KMnP3O9 in P-6c2, #188 | PBE+U | magnetic moment per atom: 0.0 μ_B/atom
CaCr4O8 in R-3m, #166, cell parameters taken from CaV4O8 | DFT-PBEsol | magnetic moment per atom: 0.8 μ_B/atom
NaFeHf2F11 in C2/m, #12 | DFT (r2SCAN) | magnetic moment per atom: 0.3 μ_B/atom
CoAg in Pm-3m, #221 | DFT-PBE | magnetic moment per atom: 0.8 μ_B/atom
Na2Ni2F7 in Imma, #74 | PBE+U | magnetic moment per atom: 0.1 μ_B/atom
Cr3SnP in P-42_1m, #113 | DFT (LDA) (remark: doubtful) | magnetic moment per atom: 0.2 μ_B/atom
CoNiCu2 in Pmm2, #25, uniaxially strained by +1% along [001] | DFT (LDA) | magnetic moment per atom: 0.5 μ_B/atom
VTaO4 in Cmmm, +0.5% biaxial strain in the (100) plane | DFT-PBE | magnetic moment per atom: 0.3 μ_B/atom
RbFeTa2O7 in Pmc2_1, #26 | PBE+U | magnetic moment per atom: 0.0 μ_B/atom
Pb2CoGe2O7 in P-42_1m, #113 | DFT (r2SCAN) | magnetic moment per atom: 0.0 μ_B/atom
Fe3AlH in Pm-3m, #221, uniaxially strained by -2.4% along [110] | DFT (r2SCAN) | magnetic moment per atom: 1.4 μ_B/atom
Co2Ni2Cu in R3m, #160, (0001) biaxial strain, ε = +0.75% | DFT-PBE | magnetic moment per atom: 0.9 μ_B/atom